First-principles data

When neutral Co on the Nb site in Nb₂Cr₃Co (#166) (vs. pure elements, 24 atoms/cell) is calculated with PET-OMat-S (machine-learned potential), the formation energy E_f is 0.90 eV.